Calculated properties

Task: estimate the r2SCAN+rVV10 result for a RhAl(110)/FE-Hf0.5Zr0.5O2(001) (Pca2_1)/RhAl(110) junction at zero bias (short circuit) (8 cation planes thick, ordered alloy, CsCl-type RhAl strained to fit the film, abrupt single-domain model, polarization counted from cubic fluorite, polarized from bottom to top, with one O moved from the film's outermost layer into the electrode at the top interface, one per 79 Å², neutral cell, planes counted from the interface that the polarization points away from) (remark: not checked against measurements; an electrode reconstructed; the defect is spread over several sites).
Answer: layer-projected DOS at the Fermi energy, cation layer 1 0.034 per eV per cation, layer-projected DOS at the Fermi energy, cation layer 2 0.0016 per eV per cation, layer-projected DOS at the Fermi energy, cation layer 3 0.00014 per eV per cation, layer-projected DOS at the Fermi energy, cation layer 4 1.3e-05 per eV per cation, layer-projected DOS at the Fermi energy, cation layer 5 3.2e-05 per eV per cation and layer-projected DOS at the Fermi energy, cation layer 6 0.00043 per eV per cation

Task: estimate the r2SCAN+rVV10 result for a metal-ferroelectric-metal stack of (111)-oriented Pca2_1 Hf0.5Zr0.5O2 and Ir(111) electrodes at zero bias (6 cation planes thick, ordered alloy, fcc Ir strained to fit the film, abrupt single-domain model, polarization counted from cubic fluorite, planes counted from the interface that the polarization points away from) (remark: not checked against measurements).
Answer: layer-projected DOS at the Fermi energy, cation layer 1 0.053 per eV per cation, layer-projected DOS at the Fermi energy, cation layer 2 0.0031 per eV per cation, layer-projected DOS at the Fermi energy, cation layer 3 0.00018 per eV per cation, layer-projected DOS at the Fermi energy, cation layer 4 0.00021 per eV per cation, layer-projected DOS at the Fermi energy, cation layer 5 0.0041 per eV per cation and layer-projected DOS at the Fermi energy, cation layer 6 0.074 per eV per cation

Q: What does r2SCAN+rVV10 give for a capacitor at V = 0 (film: wurtzite Al0.67Sc0.33N (0001), both electrodes: CoAl (001) with Al termination) (8 cation planes thick, ordered alloy with zigzag chains of the rarer cation, CsCl-type CoAl strained to fit the film, abrupt single-domain model, planes counted from the interface that the polarization points away from) (remark: not checked against measurements)?
A: The layer-projected DOS at the Fermi energy, cation layer 1 is 0.013 per eV per cation, the layer-projected DOS at the Fermi energy, cation layer 2 is 0.0012 per eV per cation, the layer-projected DOS at the Fermi energy, cation layer 3 is 0.00023 per eV per cation, the layer-projected DOS at the Fermi energy, cation layer 4 is 5.5e-05 per eV per cation, the layer-projected DOS at the Fermi energy, cation layer 5 is 0.00025 per eV per cation and the layer-projected DOS at the Fermi energy, cation layer 6 is 0.0013 per eV per cation.

Q: What does r2SCAN+rVV10 give for a shorted FeCAP made of (001)-oriented Pca21 HfO2 and Ir(111) electrodes (8 cation planes thick, fcc Ir strained to fit the film, abrupt single-domain model, polarization counted from cubic fluorite, planes counted from the interface that the polarization points away from) (remark: not checked against measurements; the electrode is strained by up to 6.4%)?
A: The layer-projected DOS at the Fermi energy, cation layer 1 is 0.061 per eV per cation, the layer-projected DOS at the Fermi energy, cation layer 2 is 0.0034 per eV per cation, the layer-projected DOS at the Fermi energy, cation layer 3 is 0.00027 per eV per cation, the layer-projected DOS at the Fermi energy, cation layer 4 is 2.2e-05 per eV per cation, the layer-projected DOS at the Fermi energy, cation layer 5 is 2.8e-05 per eV per cation and the layer-projected DOS at the Fermi energy, cation layer 6 is 0.00035 per eV per cation.

Task: estimate the r2SCAN+rVV10 result for a short-circuited metal-ferroelectric-metal capacitor of P4mm BaTiO3(001) with SrO-terminated SrVO3(001) as the metal (17 cation planes thick, ending in TiO2, cubic perovskite SrVO3 strained to fit the film, abrupt single-domain model, planes counted from the interface that the polarization points away from) (remark: not checked against measurements).
Answer: layer-projected DOS at the Fermi energy, cation layer 1 0.070 per eV per cation, layer-projected DOS at the Fermi energy, cation layer 2 0.00089 per eV per cation, layer-projected DOS at the Fermi energy, cation layer 3 0.0077 per eV per cation, layer-projected DOS at the Fermi energy, cation layer 4 8.9e-05 per eV per cation, layer-projected DOS at the Fermi energy, cation layer 5 0.00096 per eV per cation and layer-projected DOS at the Fermi energy, cation layer 6 1.5e-05 per eV per cation

Task: estimate the r2SCAN+rVV10 result for a shorted capacitor of polar (Pca21) Hf0.5Zr0.5O2 (001) between W(110) electrodes (8 cation planes thick, ordered alloy, bcc W strained to fit the film, abrupt single-domain model, polarization counted from cubic fluorite, with 1 O added for each outermost cation at its top interface, polarized away from the top interface, planes counted from the interface that the polarization points away from) (remark: not checked against measurements).
Answer: layer-projected DOS at the Fermi energy, cation layer 1 0.032 per eV per cation, layer-projected DOS at the Fermi energy, cation layer 2 0.0016 per eV per cation, layer-projected DOS at the Fermi energy, cation layer 3 0.00010 per eV per cation, layer-projected DOS at the Fermi energy, cation layer 4 1.2e-05 per eV per cation, layer-projected DOS at the Fermi energy, cation layer 5 4.9e-05 per eV per cation and layer-projected DOS at the Fermi energy, cation layer 6 0.00062 per eV per cation

Q: What does r2SCAN+rVV10 give for a short-circuited Pt(111)/wurtzite Al0.67Sc0.33N(0001)/Pt(111) capacitor (8 cation planes thick, ordered alloy with zigzag chains of the rarer cation, fcc Pt strained to fit the film, abrupt single-domain model, with 1/3 N removed for each outermost cation at its top interface, polarized away from the top interface, planes counted from the interface that the polarization points away from) (remark: not checked against measurements)?
A: The layer-projected DOS at the Fermi energy, cation layer 1 is 0.028 per eV per cation, the layer-projected DOS at the Fermi energy, cation layer 2 is 0.0045 per eV per cation, the layer-projected DOS at the Fermi energy, cation layer 3 is 0.00053 per eV per cation, the layer-projected DOS at the Fermi energy, cation layer 4 is 0.00011 per eV per cation, the layer-projected DOS at the Fermi energy, cation layer 5 is 0.00034 per eV per cation and the layer-projected DOS at the Fermi energy, cation layer 6 is 0.00077 per eV per cation.

Q: What does r2SCAN+rVV10 give for a metal-ferroelectric-metal stack of (001)-oriented P4mm PbZr0.5Ti0.5O3 and Ag(001) electrodes at zero bias (17 cation planes thick, ending in (Zr,Ti)O2, ordered alloy, fcc Ag strained to fit the film, abrupt single-domain model, planes counted from the interface that the polarization points away from) (remark: not checked against measurements)?
A: The layer-projected DOS at the Fermi energy, cation layer 1 is 0.0052 per eV per cation, the layer-projected DOS at the Fermi energy, cation layer 2 is 0.0013 per eV per cation, the layer-projected DOS at the Fermi energy, cation layer 3 is 0.00029 per eV per cation, the layer-projected DOS at the Fermi energy, cation layer 4 is 3.3e-05 per eV per cation, the layer-projected DOS at the Fermi energy, cation layer 5 is 1.1e-05 per eV per cation and the layer-projected DOS at the Fermi energy, cation layer 6 is 1.1e-06 per eV per cation.

Q: What does r2SCAN+rVV10 give for a metal-ferroelectric-metal stack of (001)-oriented P4mm BaTiO3 and Al(001) electrodes at zero bias (16 cation planes thick, ending in TiO2 below and BaO above, fcc Al strained to fit the film, abrupt single-domain model, polarized toward the top interface, polarity named as it started, planes counted from the interface that the polarization points away from) (remark: not checked against measurements; the film lost most of its polarization as it relaxed; an electrode reconstructed)?
A: The layer-projected DOS at the Fermi energy, cation layer 1 is 0.87 per eV per cation, the layer-projected DOS at the Fermi energy, cation layer 2 is 0.012 per eV per cation, the layer-projected DOS at the Fermi energy, cation layer 3 is 0.61 per eV per cation, the layer-projected DOS at the Fermi energy, cation layer 4 is 0.0080 per eV per cation, the layer-projected DOS at the Fermi energy, cation layer 5 is 0.61 per eV per cation and the layer-projected DOS at the Fermi energy, cation layer 6 is 0.0097 per eV per cation.

Task: estimate the r2SCAN+rVV10 result for a capacitor at V = 0 (film: wurtzite GaN (0001), both electrodes: NbN (111) with Nb termination) (8 cation planes thick, rock-salt NbN strained to fit the film, single domain, planes counted from the interface that the polarization points away from) (remark: not checked against measurements; an interface reacted).
Answer: layer-projected DOS at the Fermi energy, cation layer 1 0.027 per eV per cation, layer-projected DOS at the Fermi energy, cation layer 2 0.0024 per eV per cation, layer-projected DOS at the Fermi energy, cation layer 3 0.00049 per eV per cation, layer-projected DOS at the Fermi energy, cation layer 4 0.00016 per eV per cation, layer-projected DOS at the Fermi energy, cation layer 5 0.00076 per eV per cation and layer-projected DOS at the Fermi energy, cation layer 6 0.0037 per eV per cation

Task: estimate the r2SCAN+rVV10 result for a short-circuited metal-insulator-metal stack of W(110), monoclinic P21/c HfO2(001) and W(110) (8 cation planes thick, clamped to the polar phase's lattice, twofold axis a along the polar phase's long axis, bcc W strained to fit the film, abrupt single-domain model, planes counted from an interface, mean of both sides) (remark: not checked against measurements).
Answer: layer-projected DOS at the Fermi energy, cation layer 1 0.12 per eV per cation, layer-projected DOS at the Fermi energy, cation layer 2 0.00445 per eV per cation, layer-projected DOS at the Fermi energy, cation layer 3 0.00028 per eV per cation and layer-projected DOS at the Fermi energy, cation layer 4 1.8e-05 per eV per cation

Q: What does r2SCAN+rVV10 give for a short-circuited metal-insulator-metal stack of Mo(110), monoclinic P21/c Hf0.5Zr0.5O2(001) and Mo(110) (8 cation planes thick, ordered alloy, clamped to the polar phase's lattice, twofold axis a along the polar phase's long axis, bcc Mo strained to fit the film, abrupt single-domain model, planes counted from an interface, mean of both sides) (remark: not checked against measurements)?
A: The layer-projected DOS at the Fermi energy, cation layer 1 is 0.125 per eV per cation, the layer-projected DOS at the Fermi energy, cation layer 2 is 0.0043 per eV per cation, the layer-projected DOS at the Fermi energy, cation layer 3 is 0.000325 per eV per cation and the layer-projected DOS at the Fermi energy, cation layer 4 is 1.95e-05 per eV per cation.